Computed values

* V2GaB [P63/mmc]: PBEsol volume 12.2 Å^3/atom
* SbAsTe2Se [R3m, No. 160]: r2SCAN+rVV10 ΔHf -0.11 eV atom⁻¹
* CeHfSbO6 [P-31c]: HSE06 volume 14.2 Å^3/atom
* ErHSe [P-6m2, No. 187]: r2SCAN (remark: 4f levels left out) calculated Eg^dir 2.38 eV
* La3Mg [I4/mmm]: r2SCAN net magnetic moment μ 0.00 μB/atom
* Be5O5H [Cm, No. 8]: r2SCAN rigidity modulus 137 GPa, Young's modulus (Y) 330 GPa
* Ta2VO6 [P42/mnm]: r2SCAN net magnetic moment μ 0.00 μB/atom
* Ni2CuZn2Al10 [Amm2]: PBEsol ΔHf -0.20 eV atom⁻¹